Compound, Symmetry, Method, Plasma energy ħω_p [eV], Fermi-surface rms average of v_F [×10⁵ m/s], ρλ [×10⁻¹⁶ Ω m²], Smallest principal plasma frequency [eV], Drude plasma energy (maximum over directions) [eV], Figure of merit ρλ along the optimal transport axis [×10⁻¹⁶ Ω m²]
triclinic Fe5Co2, P-1, r2SCAN meta-GGA, 6.16, 6.78, 10.5, 5.93, 6.48, 9.27
trigonal LaMg2N2, P-3m1, r2SCAN meta-GGA, 4.04, 5.92, 18.1, 0.45, 4.94, 12.1
Fe4NiPd3, C2/m, r2SCAN meta-GGA, 5.83, 5.10, 10.1, 5.14, 6.56, 7.18
TaNiSe3, P21/m, r²SCAN+rVV10, 2.20, 3.17, 32.8, 1.39, 3.00, 18.1
Ru5Rh7, Cmmm, r2SCAN meta-GGA, 6.46, 4.89, 6.40, 5.89, 7.38, 5.09
Sr2Ag4In3Sn, P-4m2, r2SCAN meta-GGA, 4.84, 6.98, 15.6, 2.37, 5.68, 11.4
orthorhombic SrNi5Zn7, Imm2, r2SCAN meta-GGA, 4.23, 4.97, 14.4, 2.76, 5.43, 9.11
tetragonal Ca5RhAg4, P4/mmm, r2SCAN meta-GGA, 4.92, 5.90, 14.2, 4.69, 5.35, 12.6
PtRhTe2, Amm2, r2SCAN meta-GGA, 4.19, 5.55, 16.2, 3.32, 5.16, 10.9
monoclinic TiTa, P21/m, r2SCAN meta-GGA, 3.18, 2.48, 13.4, 2.87, 3.47, 12.2
rhombohedral Ca2NiAl3, R-3m, r2SCAN meta-GGA, 4.75, 5.94, 13.6, 4.48, 4.88, 13.1
tetragonal La2Au3Al4Ge, P-4m2, r2SCAN meta-GGA, 4.32, 6.51, 17.9, 2.95, 4.86, 14.3
tetragonal Ba2CuAu4Ga3, P-4m2, r2SCAN meta-GGA, 4.34, 5.41, 15.5, 3.54, 4.69, 13.0
tetragonal La2MgCoZn, P4/mmm, r2SCAN meta-GGA, 3.48, 3.80, 17.3, 3.27, 3.58, 17.3
tetragonal CrPt2Zn, I4/mmm, r2SCAN meta-GGA, 3.58, 3.58, 18.2, 2.93, 3.86, 16.1
monoclinic Pt3CuGa, C2/c, r2SCAN meta-GGA, 5.24, 6.02, 11.9, 4.38, 6.05, 9.61